the gas-phase reaction SiH3N(CH3)2 + CH3CH2OH → SiH2(N(CH3)2)(OCH2CH3) + H2 was studied in ωB97X-D3(BJ), where its 298 K reaction entropy at 1 bar equals -56.4 J/(mol K) and its ΣZPE(products) − ΣZPE(reactants) equals -15.0 kJ mol⁻¹.
TaH2(CH3)Cl2 + SiH4 → TaH3Cl2 + SiH3CH3 (gas-phase ligand exchange) was studied in ωB97X-D3(BJ), where its 298 K reaction entropy at 1 bar equals 13.2 J/(mol K) and its ΣZPE(products) − ΣZPE(reactants) equals 3.1 kJ mol⁻¹.
the gas-phase reaction Zr(OH)2F2 + H2O → Zr(OH)3F + HF was studied in ωB97X-D3(BJ), where its 298 K reaction entropy at 1 bar equals 2.9 J/(mol K) and its ΣZPE(products) − ΣZPE(reactants) equals -5.3 kJ mol⁻¹.
Within ωB97X-D3(BJ), the oxidative addition reaction [Ir(cod)(acac)] + CH3OH → [IrH(CH3O)(cod)(acac)] in the gas phase (acac: acetylacetonate, cod: 1,5-cyclooctadiene) (remark: a species has a lower, rearranged form) is found to have a 298 K reaction entropy at 1 bar of -164.9 J/(mol K) and a ΣZPE(products) − ΣZPE(reactants) of 3.5 kJ mol⁻¹.
the protonolysis reaction IrF6 + CH3C(O)OH → Ir(CH3C(O)O)F5 + HF in the gas phase was studied in ωB97X-D3(BJ), where its 298 K reaction entropy at 1 bar equals -3.9 J/(mol K) and its ΣZPE(products) − ΣZPE(reactants) equals -12.3 kJ mol⁻¹.
the gas-phase reaction HfCpF3 → HfCpF2 + F was studied in PBE0-D3(BJ) (remark: not checked against measurements), where its entropy of reaction, ΔS_rxn (T = 298 K, P = 1 bar) equals 145 J/(mol K).
Within ωB97X-D3(BJ), SnCl2 + BBr3 → SnBrCl + BBr2Cl (gas-phase ligand exchange) is found to have a 298 K reaction entropy at 1 bar of 14.3 J/(mol K) and a ΣZPE(products) − ΣZPE(reactants) of 0.7 kJ mol⁻¹.
Within ωB97X-D3(BJ), the gas-phase reaction SiClF(CH3)2 + HF → SiClF2CH3 + CH4 is found to have a 298 K reaction entropy at 1 bar of -5.3 J/(mol K) and a ΣZPE(products) − ΣZPE(reactants) of 4.2 kJ mol⁻¹.
Within ωB97X-D3(BJ), ReCl5 + AlI3 → ReCl4I + AlClI2 (gas-phase ligand exchange) is found to have a 298 K reaction entropy at 1 bar of 19.0 J/(mol K) and a ΣZPE(products) − ΣZPE(reactants) of -0.3 kJ mol⁻¹.
Within ωB97X-D3(BJ), the gas-phase ligand exchange AlF3 + SiCl(CH3)3 → AlClF2 + SiF(CH3)3 is found to have a 298 K reaction entropy at 1 bar of 11.4 J/(mol K) and a ΣZPE(products) − ΣZPE(reactants) of -0.3 kJ mol⁻¹.
Within ωB97X-D3(BJ), the gas-phase ligand exchange MoCl4 + GeH4 → MoHCl3 + GeH3Cl is found to have a 298 K reaction entropy at 1 bar of 27.3 J/(mol K) and a ΣZPE(products) − ΣZPE(reactants) of 1.0 kJ mol⁻¹.
Within ωB97X-D3(BJ), the gas-phase reaction Mo(N(CH3)2)4 + cyclo[NHSiH2NHSiH2] → Mo(NHSiH2NHSiH2N(CH3)2)(N(CH3)2)3 (second reactant: a molecular model of a silazane ring of two Si; surface modeled: silicon nitride) (remark: a structure keeps a stray imaginary mode) is found to have a 298 K reaction entropy at 1 bar of -160.4 J/(mol K) and a ΣZPE(products) − ΣZPE(reactants) of 8.5 kJ mol⁻¹.
the gas-phase protolysis Ti(N(CH3)2)2Cl2 + N2H4 → Ti(N(CH3)2)(NH2NH)Cl2 + HN(CH3)2 was studied in ωB97X-D3(BJ), where its 298 K reaction entropy at 1 bar equals -5.4 J/(mol K) and its ΣZPE(products) − ΣZPE(reactants) equals 0.8 kJ mol⁻¹.
Within ωB97X-D3(BJ), gas-phase silyl group transfer between GeCl4 and Si2Cl6 producing GeCl3SiCl3 and SiCl4 is found to have a 298 K reaction entropy at 1 bar of 4.8 J/(mol K) and a ΣZPE(products) − ΣZPE(reactants) of 0.3 kJ mol⁻¹.
SiBr4 + SiCl4 → SiBr3Cl + SiBrCl3 (gas-phase ligand exchange) was studied in ωB97X-D3(BJ), where its 298 K reaction entropy at 1 bar equals 24.5 J/(mol K) and its ΣZPE(products) − ΣZPE(reactants) equals 0.0 kJ mol⁻¹.
the gas-phase reaction of IrCl3 with CH3OH giving the oxidative-addition product IrH(CH3O)Cl3 was studied in ωB97X-D3(BJ), where its 298 K reaction entropy at 1 bar equals -164.8 J/(mol K) and its ΣZPE(products) − ΣZPE(reactants) equals -2.4 kJ mol⁻¹.